## reaction Si2H6* → 2 SiH3* on Si-terminated tetragonal MoSi2(112) precovered with 7.3 O per nm², A = 1.24 nm²
rev-vdW-DF2 results
remark: this method missed its lab check on clean surfaces' barriers; the surface itself rearranges; the layer rearranges into a lower form than its reference; the layer has a lower arrangement that the search missed; counts from the reactant's rearranged layer; may include a further rebuilding of the surface; DFT didn't follow the whole path
ETS − EIS, with the adsorbed reactant as initial state: 0.48 eV
reverse activation barrier from the separately adsorbed products: 2.08 eV

## bond scission of adsorbed SiH2F that gives SiH2* and F* on molybdenum (110)
optB88-vdW//rev-vdW-DF2 results
remark: the same calculation in rev-vdW-DF2 missed its lab check
ETS − EIS, with the adsorbed reactant as initial state: 0.71 eV